Calculated properties

As dangling bond (backed by one As, one Ga and one In) with added F near the interface of Al2O3 on As-terminated In0.5Ga0.5As(001), in the In0.5Ga0.5As layer, 1.3 Å from its lower arsenic-terminated (001) boundary with Al2O3 (interface 2); TASK (remark: one site in one model; a lower structure may be missing; the passivant doesn't stay bonded at the defect; the defect moves or rebonds away from this site; the same calculation in HSE06 missed its lab check); trap energy ET − EV for the -1/-2 transition, with respect to the In0.5Ga0.5As valence band: 0.07 eV